Computed values

According to DFT (PBEsol), ilmenite CdTiO3 in R-3, no. 148 has a theoretical density of 5.873 g cm⁻³, a nearest-neighbor distance averaged over all atoms of 1.950 Å, a unit-cell edge length a of 5.242 Å, a length of lattice vector c of 14.85 Å and an average distance d_avg from Cd to the 6 nearest atoms of 2.315 Å. Experiment gives it a density of 5.8 g/cm³ (ilmenite) and a = 5.234, c = 14.822 Å (ilmenite, powder).
At the PBEsol+D3(BJ) level, a sheet of 1T-SnSe2 in P-3m1 (1 layer) shows an electron affinity (EA) of 5.26 eV. When SnSe2 (P-3m1) is measured, the electron affinity is 5.18 eV (n-type).
At the r2SCAN+SOC level, WSi3C4 in P3m1, no. 156 (remark: doubtful: it includes the strain energy of another functional's geometry) shows an E_form of -0.04 eV atom⁻¹.
According to DFT-LDA, α-HgI2 in P42/nmc has an orientationally averaged effective hole mass (harmonic average) of 0.485 m₀. Experiment gives HgI2 (phase not stated) a hole mass of 1.55 m_e (along c, polaron mass, at 5 K or lower, cyclotron resonance).